Computed values

1. CdTe:Na ([Na] = 10^17 cm⁻³, growth temperature 700 °C, anion share 0.1): VASP (PBEsol) log10 of the hole concentration in cm⁻³ 14.61, decimal logarithm of the compensation charge density in cm⁻³ 17, dopant chemical potential relative to saturation -0.642 eV